- iridium (Fm-3m), freestanding 0.68-nm-thick (110)-oriented thin film, 5 atomic layers, 300 K, current along [1-10]: PBEsol on rescaled r2SCAN geometries (remark: not checked against measurements; functionals differ widely on its moments) ballistic-limit G/W 15.4 G₀/nm, area-normalized ballistic conductance 1.76 ×10¹⁵ S/m², ratio of ballistic conductance per cross-sectional area to that of the bulk 0.862, σ/σ_bulk (same constant τ) 0.540